Computed values

Task: estimate the ωB97M-V//ωB97X-D3(BJ) (ωB97X-V for some structures) result for the gas-phase silylation ReCl5 + Si2H6 → Re(SiH3)Cl4 + SiH3Cl.
Answer: Eckart tunneling factor at the highest transition state (100 °C) 1.1, Eckart tunneling factor at the highest transition state (200 °C) 1, Eckart tunneling factor at the highest transition state (300 °C) 1 and Eckart tunneling factor at the highest transition state (400 °C) 1